Computed values

We ran r²SCAN+rVV10 on r²SCAN geometries on one impact of a neutral 6.8 eV Xe atom on bare Pt(111) slab (incidence angle 45° from the surface normal, impact parameters 1.30 and 0.93 Å to two top-layer Pt atoms, slab at 0 K, at peak force on the projectile) (remark: not checked against measurements; one trajectory, not a mean) and found that its system potential energy measured from that of the unperturbed target and the free projectile is 2.54 eV.
When one impact of a neutral 5 eV H atom on bare W(110) (incident along the normal, aimed at a point 0.1 Å from the highest W atom, on a line that passes 0.10 Å from W at the top and 1.48 Å from W 2.1 Å below the top, slab at 0 K, at the moment of the greatest force on the projectile) is calculated with r²SCAN+rVV10 on r²SCAN geometries (remark: not checked against measurements; one trajectory, not a mean; leaves out the loss to the electrons, which may be larger), the system potential energy measured from that of the unperturbed target and the free projectile is 5.00 eV.